| crystal | case | functional | result |
|---|---|---|---|
| free pair of neutral aluminum and tungsten atoms | best candidate found for the electronic ground state | scalar-relativistic r²SCAN | highest occupied orbital energy (2 Å apart) -4.15 eV; highest occupied orbital energy (2.2 Å apart) -3.80 eV; highest occupied orbital energy (2.4 Å apart) -4.13 eV |
| free pair of neutral zinc and silver atoms | best candidate found for the electronic ground state | scalar-relativistic r²SCAN | highest occupied orbital energy (0.7 Å apart) -4.04 eV; highest occupied orbital energy (0.8 Å apart) -4.67 eV; highest occupied orbital energy (0.9 Å apart) -5.30 eV; highest occupied orbital energy (1 Å apart) -5.19 eV; highest occupied orbital energy (1.1 Å apart) -3.96 eV; highest occupied orbital energy (1.2 Å apart) -3.81 eV |
| free pair of neutral manganese and tin atoms | best candidate found for the electronic ground state | scalar-relativistic r²SCAN | highest occupied orbital energy (0.3 Å apart) -6.21 eV; highest occupied orbital energy (0.35 Å apart) -3.65 eV; highest occupied orbital energy (0.4 Å apart) -3.93 eV; highest occupied orbital energy (0.45 Å apart) -5.76 eV; highest occupied orbital energy (0.5 Å apart) -5.51 eV; highest occupied orbital energy (0.6 Å apart) -4.73 eV |
| free pair of neutral carbon and sodium atoms | best candidate found for the electronic ground state | scalar-relativistic r²SCAN | highest occupied orbital energy (0.07 Å apart) -7.69 eV; highest occupied orbital energy (0.1 Å apart) -7.35 eV; highest occupied orbital energy (0.125 Å apart) -7.23 eV; highest occupied orbital energy (0.15 Å apart) -7.17 eV; highest occupied orbital energy (0.2 Å apart) -7.06 eV; highest occupied orbital energy (0.25 Å apart) -5.52 eV |